Simulation summary

We ran optB88-vdW on Y$_2$H$_2$SeS$_3$ in No. 6 (uniaxial strain ∥ [010]: -0.75%) and found that its energy relative to the unstrained cell is 0.286 meV/atom and its uniaxial stress, positive in tension is -0.567 GPa.
When BaMgSe$_2$ in No. 194 is calculated with MACE-MPA-0 (machine-learned potential) (remark: without LO-TO splitting), the highest zone-center phonon frequency is 255 cm⁻¹.
When NbVRu in No. 107 is calculated with PBEsol, the formation energy is -0.20 eV per atom.
We ran r2SCAN on Sc$_3$Bi$_2$AgSe$_8$ in No. 160 and found that its lowest optical phonon at the zone centre (negative if imaginary) is 46.88 cm⁻¹.
We ran PBEsol on CsZnSbCl6 in P312 and found that its volume is 32.7 Å³ per atom.
When Au2SbTe in Amm2 is calculated with r2SCAN, the volume is 24.6 Å³ per atom.
We ran PBEsol on Sr2ScTaO6 in P4/mmm and found that its formation energy is -3.24 eV per atom.
We ran GLLB-SC on BaMg2SeS2 in Immm (-1.5% uniaxial strain along [001]) and found that its calculated smallest direct gap is 3.944 eV.